First-principles data

crystal & case & functional & remark & result \\
\hline
a-SiO2 with free OH at 1.4 per nm² & ligand transfer O* + WOF4 → O-WOF3* + F*, which hands F to a top Si atom (originally bonded to 4 O), 1.45 nm² surface cell & ωB97M-V//r2SCAN+rVV10 & not checked against measurements; one patch of a glass that a learned potential made; the site is in a strained three-membered ring; the surface is metastable, as it has a lower form & pre-reaction adsorption energy, negative for a bound state -1.11 eV; energy of reaction, separated reactants to product -2.05 eV; ΔE_rxn (separated reactants → product, most favourable site found) -2.16 eV \\
H-terminated Si(110) (one H per surface Si atom) & etch step H2O2(g) → H2O (near the surface, with no covalent bond to it) + O (on the site's own Si and its neighbour Si), with the surface's Si-Si parted (the first reaction of H2O2 near the Si-Si back bond of (*Si)(*SiH)2SiF), 1.25 nm² surface cell & rev-vdW-DF2//r2SCAN+rVV10 & not checked against measurements & pre-reaction adsorption energy (negative = favorable) -0.26 eV; relative energy of the product (separated reactants = 0) -4.75 eV \\
H-terminated Ge(100)-(2×1) with one H per dimer atom & reaction Ge-H* + SiH3(NiPr2) → Ge-NiPr2* + SiH4 (ligand's swap with surface hydrogen), 1.28 nm² surface cell & ωB97M-V//r2SCAN+rVV10 & not checked against measurements & adsorption energy prior to reaction, negative for binding -0.59 eV; ΔE_rxn from the separated reactants to the separated products 0.47 eV; reaction energy at the most stable site found, from separated reactants to separated products 0.07 eV; ΔE_rxn from the separated reactants to the adsorbed products, prior to desorption 0.13 eV; desorption energy E_des (gaseous product) 0.34 eV \\